DFT results

LaNiO2 in P4/mmm, -2.4% biaxial strain in the (001) plane, other dimensions held | HSEsol | density of states within about 0.2 eV of the Fermi energy: 0.080 states/eV per atom | DOS spin polarization near E$_{F}$: 66.36 % | maximum spin magnetic moment on a single atom: 0.944 Bohr magnetons
TiNb$_{3}$Al$_{4}$ in Pm, #6 | r²SCAN | D$_{calc}$: 5.442 g/cm³ | average nearest-neighbor distance: 2.739 Å | a: 5.237 Å | lattice constant b: 4.607 Å | unit-cell parameter c: 5.496 Å | angle between the a and c axes of the conventional cell: 90.09 deg